Computed values

Ba<sub>2</sub>Pt<sub>5</sub>Si<sub>4</sub> in C2/m
functional: DFT (r2SCAN)
DOS at E<sub>F</sub> with SOC: 0.45 per eV per atom

Pd<sub>2</sub>Pt<sub>8</sub>Zr in C2/m
functional: DFT (r2SCAN)
DOS at E<sub>F</sub> with SOC: 1.10 per eV per atom

Ca4Cu2Au5 in P2/m
functional: DFT (r2SCAN)
DOS at E<sub>F</sub> with SOC: 0.33 per eV per atom

HfNi<sub>7</sub> in Fm-3m
functional: DFT (r2SCAN)
DOS at E<sub>F</sub> with SOC: 0.95 per eV per atom
cohesive energy including spin-orbit coupling: 4.87 eV atom⁻¹

Ru<sub>4</sub>Sc<sub>3</sub>W in R-3m
functional: DFT (r2SCAN)
DOS at E<sub>F</sub> with SOC: 0.28 per eV per atom
cohesive energy including spin-orbit coupling: 6.04 eV atom⁻¹

Nb<sub>2</sub>Si<sub>5</sub>W<sub>4</sub> in Ibam
functional: DFT (r2SCAN)
DOS at E<sub>F</sub> with SOC: 0.58 per eV per atom
cohesive energy including spin-orbit coupling: 6.34 eV atom⁻¹

Au<sub>5</sub>Pd<sub>5</sub>Zn<sub>2</sub> in C2/m
functional: DFT (r2SCAN)
DOS at E<sub>F</sub> with SOC: 0.31 per eV per atom

Au<sub>5</sub>In<sub>2</sub> in C2/c
functional: DFT (r2SCAN)
DOS at E<sub>F</sub> with SOC: 0.28 per eV per atom

C<sub>3</sub>Mo<sub>2</sub>Sc<sub>4</sub>Sn<sub>3</sub> in C2/c
functional: DFT (r2SCAN)
DOS at E<sub>F</sub> with SOC: 0.23 per eV per atom

Ni<sub>3</sub>Pd<sub>3</sub>Pt<sub>2</sub> in Immm
functional: DFT (r2SCAN)
DOS at E<sub>F</sub> with SOC: 1.26 per eV per atom

Ta3Nb4In in P4/mmm
functional: DFT (r2SCAN)
DOS at E<sub>F</sub> with SOC: 1.04 per eV per atom

Tb7RuI12 in No. 148
functional: r2SCAN+rVV10
remark: 4f levels left out
DOS at E<sub>F</sub> with SOC: 0.31 per eV per atom